{"formula": "tetragonal GaPd₉Zr₂", "sg": "P4/mmm", "case": "titanium dopant on a zirconium site (TiZr), 1 out of 4", "xc": "PET-OMAD-S (machine-learned potential)", "substitution energy [eV]": 0.73}
{"formula": "monoclinic ordered ZnSnAs₀.₅Sb₁.₅", "sg": "C2", "case": "selenium dopant on an antimony site (SeSb) (site 1 of 2), 1 out of 12", "xc": "DFT-r2SCAN", "remark": "doubtful", "substitution energy [eV]": -0.19}
{"formula": "Ba4SrGaAl5", "sg": "P-6m2", "case": "In substituting for Ga, 1 in 4", "xc": "DFT-r2SCAN", "substitution energy [eV]": -0.52}
{"formula": "orthorhombic TiSc₂O₅", "sg": "Cmc2₁", "case": "hafnium dopant on a scandium site (HfSc) (site 1 of 2), 1 out of 12", "xc": "SOGGA", "remark": "doubtful: it includes the strain energy of another functional's geometry", "substitution energy [eV]": 0.52}
{"formula": "tetragonal ZnRh₅Mg₂B₂", "sg": "P4/mbm", "case": "cadmium dopant on a magnesium site (CdMg), 1 out of 8", "xc": "r2SCAN+SOC", "substitution energy [eV]": 1.07}
{"formula": "C15 TaV2", "sg": "Fd-3m", "case": "Nb substituting for V, 1 in 16", "xc": "WC", "remark": "doubtful: it includes the strain energy of another functional's geometry", "substitution energy [eV]": 0.37}
{"formula": "hexagonal PdPt₄La", "sg": "P6̄m2", "case": "indium dopant on a palladium site (InPd), 1 out of 6", "xc": "DFT-HSE06", "substitution energy [eV]": -0.25}
{"formula": "nine-layer rhombohedral RuBaO₃", "case": "rubidium dopant on a barium site (RbBa) (site 2 of 2), 1 out of 6", "xc": "DFT-PBEsol", "substitution energy [eV]": 2.91}
{"formula": "La2Pd2PAsO2", "sg": "P4mm", "case": "Sn substituting for As, 1 in 4", "xc": "PET-OMat-S (machine-learned potential)", "substitution energy [eV]": 0.09}
{"formula": "Hf3Zr4TaN8", "sg": "R-3m", "case": "Sc substituting for Zr (site 1 of 2), 1 in 8", "xc": "DFT-HSE06", "substitution energy [eV]": -0.82}
{"formula": "cubic InPd", "sg": "Pm3̄m", "case": "calcium dopant on a palladium site (CaPd), 1 out of 16", "xc": "PET-MAD-S 1.6 (machine-learned potential)", "substitution energy [eV]": 0.85}
{"formula": "tetragonal Pd₉Hf₂La", "sg": "P4/mmm", "case": "gold dopant on a palladium site (AuPd) (site 1 of 4), 1 out of 18", "xc": "DFT-HSE06", "remark": "doubtful: it includes the strain energy of another functional's geometry", "substitution energy [eV]": 1.08}
{"formula": "Ag2HgGeTe4", "sg": "I-4", "case": "Pt substituting for Ag (site 1 of 2), 1 in 8", "xc": "MACE-MPA-0+D3(BJ) (machine-learned potential)", "substitution energy [eV]": 0.16}
{"formula": "double perovskite NbAlSr₂O₆", "case": "indium dopant on a strontium site (InSr), 1 out of 8", "xc": "DFT-PBEsol", "substitution energy [eV]": 5.86}
{"formula": "auricupride (Cu₃Au)", "case": "lead dopant on a gold site (PbAu), 1 out of 8", "xc": "DFT-r2SCAN", "remark": "doubtful", "substitution energy [eV]": 1.29}
{"formula": "NbTe3", "case": "Ta substituting for Nb in a sheet, 1 in 8", "xc": "MS-B86bl", "remark": "doubtful: it includes the strain energy of another functional's geometry", "substitution energy [eV]": 0.39}
{"formula": "MgCd3Te4", "sg": "Amm2", "case": "As substituting for Te (next to 2 Cd and 2 Mg), 1 in 16", "xc": "MACE-MPA-0 (machine-learned potential)", "substitution energy [eV]": 0.89}
{"formula": "tetragonal NiYB₄", "sg": "I4/mmm", "case": "aluminum dopant on a boron site (AlB) (3-fold site), 1 out of 16", "xc": "PET-OMat-S (machine-learned potential)", "substitution energy [eV]": 2.38}
{"formula": "rhombohedral Ga₆InAs₇", "sg": "R3", "case": "antimony dopant on an arsenic site (SbAs) (site 2 of 3), 1 out of 14", "xc": "MACE-MPA-0 (machine-learned potential)", "substitution energy [eV]": 0.58}
{"formula": "cubic IrNb₃", "sg": "Pm3̄n", "case": "copper dopant on an iridium site (CuIr), 1 out of 8", "xc": "PET-OMat-S (machine-learned potential)", "substitution energy [eV]": 2.25}
{"formula": "rhombohedral CdCN₂", "sg": "R3̄m", "case": "manganese dopant on a cadmium site (MnCd), 1 out of 13", "xc": "DFT-HSE06", "remark": "doubtful: it includes the strain energy of another functional's geometry", "substitution energy [eV]": -1.39}
{"formula": "monoclinic ordered In₀.₇₅Al₀.₂₅P₀.₇₅Sb₀.₂₅", "sg": "Pm", "case": "arsenic dopant on an antimony site (AsSb), 1 out of 4", "xc": "r2SCAN+D4", "substitution energy [eV]": -0.81}
{"formula": "Al2SSe2", "sg": "I41md", "case": "Sb substituting for S, 1 in 6", "xc": "DFT-PBEsol", "substitution energy [eV]": 2.54}
{"formula": "rhombohedral ordered In₀.₇₅Ga₀.₂₅Se", "sg": "R3m", "case": "bismuth dopant on a selenium site (BiSe) (site 3 of 4), 1 out of 16", "xc": "SevenNet-l3i5+D3(BJ) (machine-learned potential)", "substitution energy [eV]": 1.42}